Computed values

PBEsol run on trigonal InGa2AsSb2 (space group P3m1, trigonal), -4.5% (10-10) biaxial strain finished: frequency of the lowest Γ-point optical mode (negative values denote imaginary frequencies) = 24.99 cm⁻¹
HSE06 run on tetragonal LuSbO4 (space group I41/a, tetragonal) finished: frequency of the lowest Γ-point optical mode (negative values denote imaginary frequencies) = 82.37 cm⁻¹
PBEsol run on tetragonal ordered In0.25Al0.75P0.5As0.5 (space group P-4m2, tetragonal), +1% uniaxial strain parallel to [110] finished: frequency of the lowest Γ-point optical mode (negative values denote imaginary frequencies) = 56.51 cm⁻¹, average lattice thermal conductivity at 300 K = 16.22 W/(m·K), in-plane (⊥ c) lattice thermal conductivity at 300 K = 19.48 W/(m·K), phonon thermal conductivity along the c-axis at 300 K = 9.718 W/(m·K), isotropic average of the lattice thermal conductivity tensor at 300 K in the absence of isotopic disorder = 16.24 W/(m·K)
PBEsol run on tetragonal Hg3SSe2 (space group I-4m2, tetragonal) finished: frequency of the lowest Γ-point optical mode (negative values denote imaginary frequencies) = 19.70 cm⁻¹